DFT results

Compound, Space group, Case, Method, Remark, Result
Zn2GaAl2, P2/m, -, PBEsol, doubtful: it relaxed to a cell whose proportions differ from the given one's by over 8%, volume 16 Å³ per atom
SnGeSiO6, P312, -, G0W0+BSE, -, refractive index at 589 nm with excitons 1.950
Rb2NbSeBr4Cl, I4mm, -, PET-MAD-S 1.6 (machine-learned potential), -, highest zone-centre vibration of the computed cell 343.7 cm⁻¹; energy of mixing from Rb2NbSeCl5 and Rb2NbSeBr5 in the I4mm structure 6.722 meV/atom
Sc3HfZr2Ni6, C2/m, "+2% biaxial strain in the (001) plane, other dimensions held", PET-MAD-S 1.6 (machine-learned potential), -, lowest optical phonon at the zone centre (negative if imaginary) -36.78 cm⁻¹
Mg2CdZnTe2Se2, Pmm2, -, PET-MAD-S 1.6 (machine-learned potential), -, bulk modulus 44 GPa
Cd2SnGeP4, I-4, -, MACE-MPA-0+D3(BJ) (machine-learned potential), -, lowest optical phonon at the zone centre (negative if imaginary) 50.30 cm⁻¹
GdSnC, P4/nmm, -, r2SCAN, without LO-TO splitting, highest zone-center phonon frequency 482 cm⁻¹
Cu2CdSiS4, Pmn2_1, at 5 GPa, r2SCAN, without LO-TO splitting, highest zone-center phonon frequency 551 cm⁻¹
MgScCuZn, F-43m, -, PBEsol, -, lowest optical phonon at the zone centre (negative if imaginary) 108.4 cm⁻¹; electron-phonon coupling constant λ 0.330; electrons' mean free path at 300 K 8.412 nm
MgSiF6, Fm-3m, -, PBEsol, -, Poisson's ratio (Hill average) 0.271; longitudinal speed of sound in a polycrystal 7.514 km/s; transverse speed of sound in a polycrystal 4.214 km/s; elastic Debye temperature 604.2 K
bixbyite In2O3, Ia-3, +3% biaxial strain in the (111) plane, r2SCAN, -, "energy relative to the unstrained cell 17.74 meV/atom; mean in-plane stress, positive in tension 6.982 GPa"
Ti4Ta4CrMo, P-1, -1.2% biaxial strain in the (001) plane, PET-MAD-S 1.6 (machine-learned potential), -, "energy relative to the unstrained cell 3.191 meV/atom; mean in-plane stress, positive in tension -2.586 GPa"